HSE06+D3 run on KPb2C2O6F [P63/mmc, no. 194] finished: m_e* = 0.56 m_e
DFT (PBEsol) run on Mg3MoO6 [R3], neutral Mo vacancy, 70-atom cell finished: net magnetic moment of the simulation cell (spin only) = 6 μ_B, largest local magnetic moment (spin contribution) = 0.754 μ_B